Simulation summary

r2SCAN meta-GGA gives SrAu2 [Imma] a unscreened plasma energy of free electrons of 4.73 eV, a least unscreened plasma energy over polarisations of 3.92 eV, a lowest plasmon of 7.24 eV, a sunlight absorbed by an opaque piece of 46 %, a daylight through a 10 nm film of 35 % and a width of hyperbolic range of 0.00 eV.
r2SCAN meta-GGA gives La2GeSi3 [Imm2] a unscreened plasma energy of free electrons of 4.83 eV, a least unscreened plasma energy over polarisations of 4.71 eV, a lowest plasmon of 14.49 eV, a plasmonic quality −ε1/ε2 at 633 nm of 0.23, a sunlight absorbed by an opaque piece of 39 % and a daylight through a 10 nm film of 29 %.